Simulation summary

r2SCAN+rVV10 run on bare MgO(100), Al atom (in C2H6Al; bonded to 2 C, and to 2 O and 2 Mg of the surface) of the adsorbed product of the step AlMe3 → AlMe2* + Me*, coverage 0.71 per nm² (remark: the product may have lower forms) finished: bond length Al-C = 1.96 Å, shortest bond length Al-O (to the surface) = 1.88 Å, longest bond length Al-O (to the surface) = 1.92 Å, shortest bond length Al-Mg (to the surface) = 2.49 Å, longest bond length Al-Mg (to the surface) = 2.50 Å, height above the adsorbate-free surface's top heavy atom = 1.7 Å